DFT results

Crystal & Space group & Case & Theory & Remark & Formation energy [eV] \\
\hline
NiCo₂TiSi₅ & P3m1, No. 156 & neutral Si vacancy (V_Si) (site 5 of 5), 36-atom supercell, referenced to the pure elements & r2SCAN-L & doubtful: it includes the strain energy of another functional's geometry & 2.47 \\
Pt2GeSi2 & P-1 & neutral Pt vacancy (9-fold site), 30-atom cell, from the pure elements & r2SCAN & - & 2.70 \\
half-Heusler CoNbGe & - & neutral Nb vacancy (V_Nb), 48-atom supercell, referenced to the pure elements & r2SCAN+rVV10 & - & 4.77 \\
CoZrC & P-62m, No. 189 & neutral native C interstitial (Cᵢ), 27-atom supercell, referenced to the pure elements & BEEF-vdW & doubtful: it includes the strain energy of another functional's geometry & 0.52 \\
La₅Si₂Sb & Fmmm, No. 69 & neutral Sb vacancy (V_Sb), 32-atom supercell, referenced to the pure elements & HSE06 & doubtful: it includes the strain energy of another functional's geometry & 4.04 \\
BiIn₃Ag₂ & Fmm2, No. 42 & neutral Bi vacancy (V_Bi), 36-atom supercell, referenced to the pure elements & r2SCAN & - & 0.23 \\
VMo₃S₆Se₂ & P3m1, No. 156 & neutral S-on-Se antisite (S_Se) (site 1 of 2), 36-atom supercell, referenced to the pure elements & vdW-DF2 & doubtful: it includes the strain energy of another functional's geometry & -0.85 \\
MoW & R3, No. 146 & neutral O at an interstitial site (Oᵢ), supercell of 32 atoms, under tungsten-rich conditions & PBEsol & - & -0.09 \\